DFT results

Task: estimate the r2SCAN+rVV10 result for a monoclinic MnPS₃(001)/4H SiC(0001)A stack.
Answer: W_sep 1.37 J m-2, d_min (film–substrate) 1.66 Å and interface dipole potential -0.583 eV

Q: What does r2SCAN+rVV10 give for a tetragonal NbAs(101)/cubic ZrO₂(111) stack (remark: this method failed a lab check: work of separation)?
A: The W_sep is 1.39 J m-2.

Q: What does r2SCAN+rVV10 give for a monoclinic Nb₂O₅(100)/layered perovskite Ca₃Ti₂O₇(110) stack?
A: The W_sep is 1.56 J m-2, the d_min (film–substrate) is 1.96 Å and the interface dipole potential is 1.79 eV.

Task: estimate the r²SCAN result for cubic Ca₆In₂O (Fm3̄m, #225).
Answer: crystal density 3.28 g/cm3, formation energy with respect to competing phases 46 meV/atom, atomisation energy per atom 3.24 eV per atom and DOS at the Fermi level 0.50 per eV per atom

Q: What does r²SCAN give for tetragonal Hf₃GeO₈ (I4̄2m, #121)?
A: The B0 is 229 GPa.

Q: What does r2SCAN+rVV10 give for a vacancy-ordered double perovskite Cs₂ZrCl₆(111)/trigonal SrMg₂As₂(0001) stack?
A: The W_sep is 0.319 J m-2, the d_min (film–substrate) is 2.81 Å and the interface dipole potential is -0.852 eV.

Task: estimate the r2SCAN+rVV10 with HSE06 band edges result for a trigonal BaMg₂Sb₂(0001)/hexagonal MoTe₂(0001) stack.
Answer: ΔEv (BaMg₂Sb₂ relative to MoTe₂) 1.03 eV and ΔEc (BaMg₂Sb₂ relative to MoTe₂) 0.988 eV

Task: estimate the r2SCAN+rVV10 result for a trigonal Cs₂PtC₂(101̄0)/cubic SrS(100) stack.
Answer: W_sep 0.172 J m-2, d_min (film–substrate) 3.63 Å and interface dipole potential -0.211 eV

Task: estimate the r2SCAN+rVV10 result for Fm-3m VN(100) on R-3m RbErS2(10-14), fit 2 (remark: this method failed a lab check: work of separation).
Answer: W_sep 0.951 J m-2

Task: estimate the r2SCAN+rVV10 result for an orthorhombic Fe₃C(110)/rhombohedral KYS₂(101̄4) stack.
Answer: d_min (film–substrate) 2.25 Å and interface dipole potential 1.32 eV

Task: estimate the r2SCAN+rVV10 result for an orthorhombic CdP₂(100)/cubic BeSe(110) stack.
Answer: W_sep 0.758 J m-2, d_min (film–substrate) 2.26 Å and interface dipole potential -0.740 eV

Q: What does r2SCAN+rVV10 give for a body-centered cubic Ta(110)/tetragonal SnO₂(100) stack?
A: The d_min (film–substrate) is 1.96 Å and the interface dipole potential is -0.895 eV.

Q: What does r²SCAN give for Fe5Ni6Ge (Immm)?
A: The largest local moment is 3.03 μ_B, the Js is 1.545 T, the magnitude of the spin polarisation of the Fermi-level density of states is 42 % and the energy by which FM order is favored over the best competing order is 45 meV per magnetic atom.

Task: estimate the r2SCAN+rVV10 with HSE06 band edges result for body-centered cubic Ta(100) deposited on wurtz-stannite AgCd₂GaS₄(100) (remark: this method failed a lab check: a barrier's change between two metals on one substrate).
Answer: Schottky barrier height for electrons 0.518 eV and Schottky barrier height for holes 1.71 eV

Task: estimate the r2SCAN+rVV10 with HSE06 band edges result for GaS on PtO2.
Answer: ΔEc (GaS relative to PtO₂) 1.24 eV

Q: What does r²SCAN give for rhombohedral Y₂Zn₂Te (R3̄m, #166)?
A: The mean atomic volume is 24.2 Å³ per atom.

Q: What does r2SCAN+rVV10 with HSE06 band edges give for 4H SiC(11-20) on Cmcm Ta3N5(110)?
A: The ΔEv (SiC relative to Ta₃N₅) is 0.698 eV and the ΔEc (SiC relative to Ta₃N₅) is 1.60 eV.

Q: What does r2SCAN+rVV10 give for R3m GeTe(11-20) on P-3m1 TiS2(0001)?
A: The W_sep is 0.336 J m-2, the d_min (film–substrate) is 2.50 Å and the interface dipole potential is -1.11 eV.

Q: What does r2SCAN+rVV10 give for a face-centered cubic Pt(110)/cubic BAs(110) stack?
A: The d_min (film–substrate) is 2.10 Å and the interface dipole potential is 0.538 eV.

Task: estimate the r2SCAN+rVV10 result for a TiO₂(100) (P4₂/mnm)/cubic CaO(100) stack.
Answer: W_sep 0.374 J m-2, d_min (film–substrate) 2.50 Å and interface dipole potential 0.888 eV

Task: estimate the r2SCAN+rVV10 with HSE06 band edges result for a NaCl-type KI(100)/tetragonal RbAlF₄(001) stack.
Answer: ΔEv (KI relative to RbAlF₄) 2.05 eV and ΔEc (KI relative to RbAlF₄) -2.90 eV

Task: estimate the r2SCAN+rVV10 with HSE06 band edges result for orthorhombic WTe₂(001) deposited on tetragonal PrOBr(001) (remark: this method failed a lab check: a barrier's change between two metals on one substrate; 4f levels left out).
Answer: Schottky barrier height for electrons 2.17 eV and Schottky barrier height for holes 3.20 eV

Q: What does r2SCAN+rVV10 with HSE06 band edges give for MoSSe on ZrSe2 (remark: this method failed a lab check: barrier for holes)?
A: The ΔEv (ZrSe₂ relative to MoSSe) is -0.355 eV.

Task: estimate the r2SCAN+rVV10 result for P212121 Ag2SiO3(001) on Fd-3m Si(110).
Answer: W_sep 2.79 J m-2, d_min (film–substrate) 1.66 Å and interface dipole potential -0.936 eV

Task: estimate the r2SCAN+rVV10 with HSE06 band edges result for cubic HfC(100) deposited on monoclinic Te₂O₅(001) (remark: this method failed a lab check: a barrier's change between two metals on one substrate).
Answer: Schottky barrier height for electrons 1.29 eV and Schottky barrier height for holes 2.05 eV

Task: estimate the r2SCAN+rVV10 result for a B1 ErAs(100)/cubic BaTe(100) stack.
Answer: d_min (film–substrate) 3.26 Å and interface dipole potential 0.542 eV

Task: estimate the HSE06 + spin-orbit coupling result for the In₀.₆₈₇₅Al₀.₃₁₂₅As₀.₅P₀.₅/InₓAl₁₋ₓAs (x = 0.4375) interface on InP(001).
Answer: ΔEc (In₀.₄₃₇₅Al₀.₅₆₂₅As relative to In₀.₆₈₇₅Al₀.₃₁₂₅As₀.₅P₀.₅) 0.124 eV, ΔEv (In₀.₆₈₇₅Al₀.₃₁₂₅As₀.₅P₀.₅ relative to In₀.₄₃₇₅Al₀.₅₆₂₅As) -0.0490 eV, theoretical band gap of In₀.₆₈₇₅Al₀.₃₁₂₅As₀.₅P₀.₅ 1.45 eV and theoretical band gap of In₀.₄₃₇₅Al₀.₅₆₂₅As 1.53 eV

Task: estimate the r2SCAN+rVV10 result for a Fe2P-type Pd₂Si(112̄1)/orthorhombic Cu₂GeTe₃(121) stack.
Answer: W_sep 1.38 J m-2, d_min (film–substrate) 2.37 Å and ΔΦ (Pd₂Si relative to Cu₂GeTe₃) 0.719 eV

Task: estimate the r2SCAN+rVV10 result for Pmmn CuTe(001) on P212121 Rb2S5(001).
Answer: d_min (film–substrate) 3.53 Å and interface dipole potential 0.322 eV

Task: estimate the r2SCAN+rVV10 with HSE06 band edges result for face-centered cubic Pd(111) deposited on monoclinic CaGa₄O₇(100) (remark: this method failed a lab check: a barrier's change between two metals on one substrate).
Answer: Schottky barrier height for electrons 2.03 eV and Schottky barrier height for holes 2.45 eV

Task: estimate the r2SCAN+rVV10 with HSE06 band edges result for a trigonal Pr₂O₂Se(0001)/orthorhombic Sr₂PdO₃(001) stack (remark: 4f levels left out).
Answer: ΔEv (Pr₂O₂Se relative to Sr₂PdO₃) 0.874 eV and ΔEc (Pr₂O₂Se relative to Sr₂PdO₃) 1.85 eV

Q: What does r2SCAN+rVV10 give for a cubic LaSb(100)/cubic SrTiO₃(110) stack (remark: this method failed a lab check: work of separation)?
A: The W_sep is 0.950 J m-2.